DFT results

rhombohedral MoAu (R-3m) | EAM (force field) | mixing energy relative to Mo and Au in the Im-3m structure 286.2 meV/atom